Calculated properties

Na2UO4 [Pbam], Sr substituting for Na, 1 in 8 | r²SCAN | cell spin magnetic moment 1 μ_B | maximum site-projected spin moment 0.242 μ_B
KMnCO₃F [#188], Cr_Mn, 1 in every 6 substituted | r2SCAN+rVV10 (remark: not the ground state) | cell spin magnetic moment 29 μ_B | maximum site-projected spin moment 4.347 μ_B
TlGaF₆ [#148], V_Ga⁰, supercell of 32 atoms | LDA | cell spin magnetic moment 3 μ_B | maximum site-projected spin moment 0.506 μ_B
InGa2P2Sb [Cm], neutral Ga vacancy (next to 2 P and 2 Sb), 36-atom cell | EV93 (remark: doubtful) | cell spin magnetic moment 0.249 μ_B | maximum site-projected spin moment 0.049 μ_B
Yb₂MnSe₄ [#141], Bi_Mn, 1 in every 4 substituted | HSE06 (remark: 4f moments left out) | cell spin magnetic moment 14.88 μ_B | maximum site-projected spin moment 4.445 μ_B
Al4P3As [Amm2], neutral P vacancy (site 1 of 4), 32-atom cell | OFR2 (remark: doubtful) | cell spin magnetic moment 1 μ_B
Cs2Rb2HgBi2 [R-3m], Sn substituting for Bi, 1 in 8 | mTASK | cell spin magnetic moment 1 μ_B | maximum site-projected spin moment 0.292 μ_B
wurtzite-derived beryllium silicon nitride, Mo_Si, 1 in every 8 substituted | r2SCAN+D3(BJ)-ATM | cell spin magnetic moment 2 μ_B
Ga₄Al₂P₃Sb₃ [#156], Zn_Ga (site 4 of 4), 1 in every 12 substituted | mBEEF (remark: doubtful) | cell spin magnetic moment 0.110 μ_B | maximum site-projected spin moment 0.015 μ_B
orthorhombic dibarium silicate, Ga_Si, 1 in every 4 substituted | r²SCAN | cell spin magnetic moment 1 μ_B | maximum site-projected spin moment 0.325 μ_B
Mn₃PtS₈ [#166], Pt_S⁰ (next to 3 Mn), supercell of 24 atoms | rVV10 | cell spin magnetic moment 18 μ_B | maximum site-projected spin moment 2.902 μ_B
Ra₂MnF₆ [#164], Hᵢ⁰, supercell of 27 atoms | PBEsol+SOC | cell spin magnetic moment 15.99 μ_B | maximum site-projected spin moment 4.526 μ_B | maximum absolute site-resolved orbital moment m_orb 0.000 μ_B
K₂LiBO₃ [#1], P_O (site 3 of 3), 1 in every 18 substituted | r²SCAN | cell spin magnetic moment 1 μ_B | maximum site-projected spin moment 0.286 μ_B
tetragonal InTe [I4/mcm], P substituting for Te, 1 in 16 | r2SCAN+rVV10 (remark: doubtful) | cell spin magnetic moment 0.166 μ_B | maximum site-projected spin moment 0.028 μ_B
Ge3Sn2SiN8 [Pm], Al substituting for Sn (site 1 of 2), 1 in 4 | PBEsol (remark: doubtful: the run may have ended in a false, metastable or unconverged electronic or spin state) | cell spin magnetic moment 0.111 μ_B | maximum site-projected spin moment 0.126 μ_B
cubic aluminium nitride [#216], Pd_Al, 1 in every 27 substituted | vdW-DF-cx | cell spin magnetic moment 3 μ_B | maximum site-projected spin moment 1.171 μ_B
MnPtNi₂N [#123], Cu_Mn, 1 in every 8 substituted | HSE06 | cell spin magnetic moment 8.991 μ_B | maximum site-projected spin moment 3.574 μ_B
Sn₃Ge₂S₅Se₅ [#1], P_S (site 2 of 5), 1 in every 10 substituted | r2SCAN+D3(BJ) | cell spin magnetic moment 0.935 μ_B | maximum site-projected spin moment 0.278 μ_B
rhombohedral lanthanum aluminium oxide [#167], Er_La, 1 in every 8 substituted | r²SCAN | cell spin magnetic moment 3 μ_B | maximum site-projected spin moment 2.937 μ_B
Ca₂CrTaO₆ [#12], V_Ca⁰, supercell of 40 atoms | r²SCAN (remark: not the ground state) | cell spin magnetic moment 10 μ_B | maximum site-projected spin moment 2.235 μ_B
ordered ZnS₀.₇₅Se₀.₂₅ [#26], Ga_Zn (site 2 of 4), 1 in every 16 substituted | r²SCAN (remark: doubtful: the moment doesn't fit the electron count, so bands are partly filled on this k-mesh) | cell spin magnetic moment 0.556 μ_B | maximum site-projected spin moment 0.154 μ_B
Sr₂In₄O₇N [#28], middle pair | MS-B86bl | cell spin magnetic moment 2 μ_B | maximum site-projected spin moment 0.540 μ_B
distrontium copper trioxide (Sr₂CuO₃) [#71], vanadium-on-Sr substitution, 1 in every 10 substituted | vdW-DF-C09 | cell spin magnetic moment 0.001 μ_B | maximum site-projected spin moment 0.001 μ_B
NaBaGaF₆ [#149], Fᵢ⁰, supercell of 27 atoms | PBEsol | cell spin magnetic moment 1 μ_B | maximum site-projected spin moment 0.559 μ_B